Simulation summary

HSE06 predicts that K₄TiWP₄ (I222, orthorhombic) has a theoretical E_gap of 0.94 eV.

r2SCAN predicts that LiMgPt2Sb2 (P-4m2) has a ΔHf of -0.72 eV atom⁻¹.

the Wannier-Mott model (on r2SCAN's masses and permittivity) predicts that Cu₆SnWS₈ (F4̄3m, cubic) has an exciton radius in the hydrogenic Wannier-Mott model of 26.5 angstrom and an exciton binding energy in the hydrogenic Wannier model of 0.037 eV.

r2SCAN predicts that hexagonal tungsten bronze RbW₃O₉ (P6/mmm, hexagonal) has a theoretical E_gap of 0.00 eV.